[r2SCAN+rVV10] monolayer NbOF₂ in the NbOI₂ structure, uniform P reversal, clamped lattice (remark: not checked against measurements): barrier to ferroelectric switching = 2.45 meV per 8-atom cell
[HSE06 on r2SCAN+rVV10 geometries] Janus monolayer NbOClI of NbOI₂ type with Cl on top and I on the bottom, uniform P reversal, clamped lattice (remark: not checked against measurements; not at this method's own saddle): barrier to ferroelectric switching = 31.03 meV per 8-atom cell